{"formula": "hexagonal PF3", "sg": "P63", "case": "pressurized to 4 GPa", "xc": "DFT-LDA", "electron effective mass [m_0]": 1.64}
{"formula": "3C-SiC", "sg": "F-43m", "xc": "AM05", "electron effective mass [m_0]": 0.29, "measured": "electron mass = 0.31 m_e (zincblende)"}
{"formula": "CsCl-type CsBr", "sg": "Pm-3m", "case": "-2.4% biaxial strain in the (110) plane", "xc": "GGA-PBEsol", "electron effective mass [m_0]": 0.30}
{"formula": "LaScOSe2", "sg": "P4/nmm", "case": "on the lattice of LaInOSe2", "xc": "MGGAC", "electron effective mass [m_0]": 0.55}
{"formula": "orthorhombic LaInS3", "sg": "Cmc21", "xc": "r2SCAN+D3(BJ)", "electron effective mass [m_0]": 0.46}
{"formula": "monoclinic Al2B4PAs5", "sg": "Cm", "xc": "r²SCAN", "electron effective mass [m_0]": 0.30}
{"formula": "trigonal Pb4TaNbO9", "sg": "P3c1", "xc": "r²SCAN", "electron effective mass [m_0]": 0.76}
{"formula": "rhombohedral HgAl4As4Se", "sg": "R3m", "xc": "BLYP", "electron effective mass [m_0]": 0.11}
{"formula": "K2NiF4-type Ca2GeO4", "case": "(001) in-plane biaxial strain of +1.5%, no out-of-plane cell relaxation", "xc": "DFT-LDA", "electron effective mass [m_0]": 0.45}
{"formula": "Bi2Si3O9", "sg": "P63/m", "case": "+1.5% biaxial strain in the (10-10) plane, other dimensions held", "xc": "GGA-PBEsol", "electron effective mass [m_0]": 0.79}
{"formula": "monoclinic ordered Mg0.5Zn0.5O", "sg": "Cm", "case": "(001) in-plane biaxial strain of +1.6%, no out-of-plane cell relaxation", "xc": "PBEsol+D3", "electron effective mass [m_0]": 0.25}
{"formula": "tetragonal RbMg4Sb3", "sg": "P4/mmm", "case": "uniaxially strained by +1% along [001]", "xc": "HSE", "electron effective mass [m_0]": 0.36}
{"formula": "monoclinic Ba2SOCl2", "sg": "C2", "case": "fixed Ca2SOCl2 cell", "xc": "DFT-LDA", "electron effective mass [m_0]": 0.66}
{"formula": "trigonal MgCd2SSe2", "sg": "P3m1", "xc": "vdW-DF-cx", "remark": "doubtful: the gap is so narrow that the bands may be inverted", "electron effective mass [m_0]": 0.20}
{"formula": "Rb2LiAlH6", "sg": "Fm-3m", "xc": "TASK", "electron effective mass [m_0]": 0.48}
{"formula": "SrCaNI", "sg": "R-3m", "xc": "BEEF-vdW", "electron effective mass [m_0]": 0.27}
{"formula": "Yb2O2S", "sg": "P-3m1", "case": "at 6 GPa", "xc": "HSE", "remark": "doubtful", "electron effective mass [m_0]": 0.61}
{"formula": "SrTl2MoWO8", "sg": "R3m", "xc": "mBJ", "remark": "doubtful", "electron effective mass [m_0]": 3.17}
{"formula": "monoclinic TiGa2F8", "sg": "C2/m", "xc": "r²SCAN", "remark": "doubtful", "electron effective mass [m_0]": 3.37}
{"formula": "Hf2SnSSe5", "sg": "P3m1", "case": "+1% biaxial strain in the (0001) plane", "xc": "MGGAC", "electron effective mass [m_0]": 0.49}
{"formula": "trigonal MgCd2Zn3S6", "sg": "P3m1", "xc": "GLLB-SC", "electron effective mass [m_0]": 0.20}
{"formula": "trigonal K6OSe2", "sg": "P-3m1", "xc": "DFT-LDA", "electron effective mass [m_0]": 0.27}
{"formula": "orthorhombic Mg3TeSe2", "sg": "Immm", "case": "(010) in-plane biaxial strain of +2%, no out-of-plane cell relaxation", "xc": "HSE", "electron effective mass [m_0]": 0.26}
{"formula": "triclinic CoTeCl", "sg": "P-1", "case": "fixed CoSeCl cell", "xc": "r2SCAN+rVV10", "remark": "doubtful", "electron effective mass [m_0]": 0.92}
{"formula": "cubic Cs2SiH6", "sg": "Fm-3m", "case": "uniaxially strained by -1% along [001]", "xc": "MS2", "electron effective mass [m_0]": 0.45}
{"formula": "triclinic C6H16O4P2", "sg": "P-1", "case": "pressurized to 4 GPa", "xc": "optPBE-vdW", "electron effective mass [m_0]": 1.01}
{"formula": "triclinic C10H11NTe", "sg": "P-1", "case": "pressurized to 1 GPa", "xc": "HSE06+D3(BJ)", "electron effective mass [m_0]": 1.75}
{"formula": "monoclinic CdBH5", "sg": "C2/c", "case": "(001) in-plane biaxial strain of -1.5%, no out-of-plane cell relaxation", "xc": "SOGGA", "electron effective mass [m_0]": 0.58}
{"formula": "rhombohedral AlInTe3", "sg": "R3m", "xc": "TASK", "electron effective mass [m_0]": 0.40}
{"formula": "C8H5ClP4", "sg": "P-1", "xc": "r2SCAN+D4", "electron effective mass [m_0]": 1.82}
{"formula": "monoclinic ordered CdSe0.75Te0.25", "sg": "Cm", "case": "(100) in-plane biaxial strain of +2.4%, no out-of-plane cell relaxation", "xc": "vdW-DF-cx", "electron effective mass [m_0]": 0.05}
{"formula": "orthorhombic SnPb2TeO4Br2", "sg": "Amm2", "case": "(100)-plane biaxial strain: -2.4%", "xc": "HSE", "electron effective mass [m_0]": 0.31}